Ti3SiC2 (P63/mmc), Au migration by the vacancy mechanism, on Si's site, paired with a vacancy of Si / optB86b-vdW on r2SCAN geometries (remark: not checked against measurements) / solute-vacancy binding energy (positive if they attract): -0.02 eV
cubic O3Sc2, pair made of a Sc vacancy and a N-on-O substitution, charge-state-specific ground-state geometry / HSE06 (remark: the supercell may bias an open shell's anisotropy; not checked against measurements) / change in formation energy at a hydrostatic volume change of -1.5% (charge +1, Fermi level at the valence band top): 10 meV / change in formation energy at a hydrostatic volume change of +1.5% (charge +1, Fermi level at the valence band top): -28 meV / change in formation energy at -2% biaxial strain in the (001) plane in the most favourable orientation (charge +1, Fermi level at the valence band top): -66 meV / change in formation energy at +2% biaxial strain in the (001) plane in the most favourable orientation (charge +1, Fermi level at the valence band top): -50 meV / change in formation energy at -1% strain under uniaxial stress along [110] in the most favourable orientation (charge +1, Fermi level at the valence band top): -40 meV / change in formation energy at +1% strain under uniaxial stress along [110] in the most favourable orientation (charge +1, Fermi level at the valence band top): -12 meV
Sr-doped polar orthorhombic Hf0.5Zr0.5O2 (Pca2₁) with Sr on 3.12% of cation sites and charge-compensating vacancies on 1.56% of O sites, epitaxial constraint: polar phase (111), biaxial strain -3%, orientation of lowest energy for this phase, 1 SQS, Zr16Hf15SrO63 / HSE06 on r2SCAN+rVV10 geometries (remark: not checked against measurements) / highest filled level relative to the polar Pca21 film's (aligned at the anions): 0.00 eV / lowest empty level relative to the polar Pca21 film's (aligned at the anions): -0.03 eV
amorphous oxide of In and Zn in the atomic ratio 1:2, O atom (bonded to 4 Zn; 4.00 Å from the defect) at interstitial H (charge -1; as a hydroxyl; nearest metals In at 2.4 Å, Zn at 2.5 Å, Zn at 2.5 Å, In at 2.6 Å and Zn at 3.4 Å) / HSE06 on r2SCAN geometries (remark: such values missed their lab check; a learned potential made the glass; it may ionize in a larger cell; metals trap two of the electrons, and in HSE06 such forms are almost never as stable as charge +1) / quadrupole coupling C_Q of ¹⁷O: 2.63 MHz
amorphous InGaZnO4 with 6.9 OH/nm², band of the O-H stretch of OH bonded to two Zn (one mode per cell) at the reacting site before the step O-H* + O-ZnEt* → (O)2Zn* + C2H6 (earlier: ZnEt2 binds at O-H and loses Et as C2H6), simulation cell of 1.2 nm² / PBEsol (remark: such values missed their lab check in r2SCAN+rVV10; one small patch, and a learned potential made the glass) / harmonic wavenumber: 3646 cm-1
amorphous oxide of Ga and Zn in the atomic ratio 1:5, O atom (bonded to 2 Ga and 1 Zn; 2.82 Å from the defect) at an O vacancy holding one H (charge +1; as H on metal; the missing O was bonded to 1 Ga and 3 Zn; nearest metals Ga at 1.8 Å, Zn at 2.1 Å, Zn at 2.6 Å, Zn at 2.8 Å and Ga at 3.2 Å) / r2SCAN (remark: such values missed their lab check; a learned potential made the glass) / quadrupole coupling C_Q of ¹⁷O: 5.01 MHz / field-gradient asymmetry η: 0.76
O2Ti (P42/mnm, no. 136), rutile type, tensile loading in the [110] direction, transverse and shear stresses relaxed / r2SCAN (remark: past the first instability in r2SCAN) / transverse strain (along [001], at 13.8% tensile strain): -2.8 % / transverse strain (along [001], at 15% tensile strain): -2.9 % / transverse strain (along [001], at 17.5% tensile strain): -3.1 % / transverse strain (along [001], at 20% tensile strain): -3.2 %
β-Si3N4 (0001) with surface densities of 6.0 nm⁻² for NH2 and 6.0 nm⁻² for NH, Si atom (in a molecule with no bond to the surface; bonded to 3 O and C) of intact adsorbed Si(nPr)(OMe)3, coverage 0.67 × 10¹⁴ cm⁻² / r2SCAN on r2SCAN+rVV10 geometries / Bader charge of Si (ground state): 3.09 e / Bader charge of Si (with the core hole, counting its charge): 2.92 e / adsorbate's gain of Bader electrons with the core hole (which overstates the charge transfer): 0.05
HfSi2 (Cmcm, no. 63), free-standing 1.09 nm thick (001) film, 6 atomic layers thick, [100] transport direction, T = 300 K / RPBE on rescaled r2SCAN geometries (remark: not checked against measurements) / ballistic conductance per width (Fermi level shifted by -0.2 eV): 5.91 G₀/nm / ballistic conductance per width (Fermi level shifted by -0.1 eV): 5.49 G₀/nm / ballistic conductance per width (Fermi level shifted by +0.1 eV): 5.34 G₀/nm / ballistic conductance per width (Fermi level shifted by +0.2 eV): 4.60 G₀/nm
vapor-phase conversion of HfHF3 and AlH3 into HfH2F2 and AlH2F by exchange of ligands / ωB97X-D3(BJ) / Hf-H distance (new bond in the first product): 1.85 Å / Hf-H Mayer bond order (new bond in the first product): 0.97 / Hirshfeld charge on the Hf in the first product: 0.87 e / Al-F distance (new bond in the second product): 1.66 Å / Al-F Mayer bond order (new bond in the second product): 1.08 / Hirshfeld charge on the Al in the second product: 0.61 e
excess Pd atom in non-crystalline W4N, starting positions at the largest voids, after relaxation, mean over sites / r2SCAN (remark: this method missed its lab check; a learned potential made the glass; some hops end in hardly any well; an estimate, as the glass settled further at some sites; single hops understate the barrier to diffusion) / solution energy at the easiest hop's saddle (against bulk Pd): 2.87 eV
restructured fluorinated hexagonal La2O3(0001) bearing F, with 5.0 HF nm⁻² adsorbed, cell area 1.20 nm² / HSE06//r2SCAN+rVV10 (remark: a rebuilt layer, which a real surface needn't reach) / shift of the vacuum level from the unmodified surface (against the potential deep in the slab): -0.51 eV